DFT results

L12 TiAl3, uniaxially strained by -3% along [110] by PET-MAD-S 1.6 (machine-learned potential) -> lowest optical phonon frequency at Γ (imaginary shown as negative) 269.6 cm^-1